First-principles data

a-InGaZnO4 obtained at a quenching rate of 270 K ps⁻¹, O atom (neighbours Ga at 1.87 Å (which has 4 O), Ga at 2.02 Å (5 O), In at 2.27 Å (6 O); 5.47 Å from the defect) at an O vacancy holding one H (charge 0; as H on metal; the missing O was bonded to 2 In, 1 Ga and 1 Zn; nearest metals Ga at 1.8 Å, Zn at 2.0 Å, In at 2.3 Å, In at 3.6 Å and In at 3.7 Å) / LAK on r²SCAN geometries (remark: not checked against measurements; a learned potential made the glass; this form is never the stable one in HSE06) / isotropic ¹⁷O hyperfine coupling: -83.0 MHz / principal ¹⁷O hyperfine value (smallest in size): -73.0 MHz / principal ¹⁷O hyperfine value (middle in size): -74.0 MHz / principal ¹⁷O hyperfine value (largest in size): -103 MHz